First-principles data

* clean Si(001)-2×1, gain peak (mostly the antisymmetric P-H stretch of PH2 bonded to Ge) in the infrared difference spectrum (after less before, reacting groups only, field normal to the surface, 20 cm-1 line width) of the step PH3(g) → PH2* + H* (at the two atoms of one dimer (bare Ge and bare Ge)), 2.4 nm² cell: r2SCAN+rVV10 (remark: not checked against measurements; this method's intensities are noisy on Si and Ge, and weak ones by twofold or more; the product may have lower forms) infrared intensity gained (per cell, as that of one line of the same height) 2.7 km/mol